Simulation summary

1. Cd3 Mg2 Te6 Zn1 (P-4m2), Cd_Mg^{×} defect, 24-atom supercell, referenced to the pure elements: LDA (remark: doubtful: it includes the strain energy of another functional's geometry) formation energy 0.88 eV
2. ThCr2Si2-type BaRu2As2(101) slab, 11.8 Å slab: vdW-DF (remark: doubtful: it includes the strain energy of another functional's geometry) surface energy 1.17 J/m2
3. KAuCl2 (P63/mmc), (11-20) surface, 5.0 Å film: PBEsol computed band gap 3.85 eV
4. Al2 Hg1 Pt5 (Cmmm): r²SCAN computed band gap 0.00 eV